DFT results

- quartz (silicon(IV) oxide) in P3$_{2}$21, +4.5% shear deformation between [0001] and [11$\bar{2}$0]: HSE06+BSE binding energy of the lowest direct exciton 1.223 eV, refractive index at 589 nm with excitons 1.595 [expt.: unstrained SiO2 (quartz, P3121): refractive index 1.553 (at 589.3 nm, 293 K); unstrained SiO2 (α-quartz, P3121): exciton binding energy 0.6 eV (single crystal, approximate, absorption edge minus first exciton peak)]
- Hf3Ti3CoSeS in P-6: DFT-PBEsol bulk modulus 156 GPa
- rhombohedral Sc$_{3}$VRu$_{4}$ in R$\bar{3}$m, +1.5% (0001) biaxial strain: PET-OMat-S (machine-learned potential) volume 15.9 Å³ per atom
- Ba2BiSbO6 in R-3, +0.5% biaxial strain in the (0001) plane: vdW-DF2 calculated band gap 1.65 eV